Y3Al3Sn2 [No. 63] by r2SCAN -> interband contribution to ε2 at 0.5 eV 60, interband contribution to ε2 at 0.75 eV 49, interband contribution to ε2 at 1 eV 32, interband contribution to ε2 at 1.25 eV 26, interband contribution to ε2 at 1.5 eV 20, interband contribution to ε2 at 2 eV 20
PdAuGa [No. 189] by r2SCAN -> interband contribution to ε2 at 0.5 eV 25, interband contribution to ε2 at 0.75 eV 25, interband contribution to ε2 at 1 eV 15, interband contribution to ε2 at 1.25 eV 22, interband contribution to ε2 at 1.5 eV 28, interband contribution to ε2 at 2 eV 26
Y2Rh2Pd [No. 127] by r2SCAN -> interband contribution to ε2 at 3 eV 16, interband contribution to ε2 at 5 eV 7.6
Zr2ZnAs [P21/m] by r2SCAN -> interband contribution to ε2 at 3 eV 14, interband contribution to ε2 at 5 eV 9.1
Mn2VAl [No. 123] by r2SCAN -> interband contribution to ε2 at 3 eV 19, interband contribution to ε2 at 5 eV 9.0
Y3SbP2 [No. 164] by r2SCAN -> interband contribution to ε2 at 0.5 eV 4.7, interband contribution to ε2 at 0.75 eV 8.8, interband contribution to ε2 at 1 eV 7.8, interband contribution to ε2 at 1.25 eV 7.9, interband contribution to ε2 at 1.5 eV 8.9, interband contribution to ε2 at 2 eV 12
Y3Mg3RhPt2 [No. 189] by r2SCAN -> interband contribution to ε2 at 0.5 eV 90, interband contribution to ε2 at 0.75 eV 55, interband contribution to ε2 at 1 eV 43, interband contribution to ε2 at 1.25 eV 23, interband contribution to ε2 at 1.5 eV 23, interband contribution to ε2 at 2 eV 12
Y2Ir12P7 [No. 147] by r2SCAN -> interband contribution to ε2 at 3 eV 19, interband contribution to ε2 at 5 eV 11
Sr4NiRh2C5 [No. 12] by r2SCAN -> interband contribution to ε2 at 3 eV 7.6, interband contribution to ε2 at 5 eV 3.7
VMo4Rh5 [No. 47] by r2SCAN -> interband contribution to ε2 at 3 eV 27, interband contribution to ε2 at 5 eV 10
Ca2RuZn3 [R-3m] by r2SCAN -> interband contribution to ε2 at 3 eV 11, interband contribution to ε2 at 5 eV 3.4
SrLaGe3 [No. 63] by r2SCAN -> interband contribution to ε2 at 0.5 eV 43, interband contribution to ε2 at 0.75 eV 35, interband contribution to ε2 at 1 eV 35, interband contribution to ε2 at 1.25 eV 31, interband contribution to ε2 at 1.5 eV 22, interband contribution to ε2 at 2 eV 11